DFT results

Compound & Space group & Method & Quadrupole splitting of ¹¹⁹Sn [mm/s] \\
\hline
cobalt tin fluoride CoSn$_{3}$F$_{3}$ & Pm-3m & r2SCAN+rVV10 & 5.57 \\